Simulation summary

At the ωB97X-D3(BJ) level, the reactant complex of the gas-phase protolysis Al(CH3CH(CH3)O)(CH3)2 + PH3 → Al(CH3)2(PH2) + CH3CH(CH3)OH (singlet) shows a H–O separation for the bond created by the reaction of 3.31 angstrom and a MBO of the H–O bond that forms in the reaction of 0.00.
According to ωB97X-D3(BJ), the gas-phase reaction Ir(acac)(cod) + SiHCl$_{3}$ = Ir(SiCl$_{3}$)(cod) + acacH (Hacac: acetylacetone (enol), acac: acetylacetonate, cod: 1,5-cyclooctadiene) has a length of the newly formed H–O bond in the second product of 1.01 angstrom and a Mayer bond index for the H-O bond formed in the second product of 0.86.
According to ωB97X-D3(BJ), the product complex of Ti(CH$_{3}$CH(CH$_{3}$)O)4 + HCl → Ti(CH$_{3}$CH(CH$_{3}$)O)3Cl + CH$_{3}$CH(CH$_{3}$)OH (gas-phase protolysis) (singlet) has a H–O separation for the bond created by the reaction of 0.97 angstrom and a MBO of the H–O bond that forms in the reaction of 0.92.
At the ωB97X-D3(BJ) level, TS(MoOCl$_{4}$ + HCOOH → Mo(HCOO)(OH)Cl$_{4}$, gas-phase addition) (singlet path) shows a r(H–O) for the bond being broken of 3.26 angstrom, a H–O Mayer BO (bond being broken) of 0.00, a r(Mo–O) for the bond being formed of 1.88 angstrom, a Mayer bond order of the forming Mo-O bond of 1.02, a r(H–O) for the bond being formed of 0.97 angstrom and a Mayer bond order of the forming H-O bond of 0.92.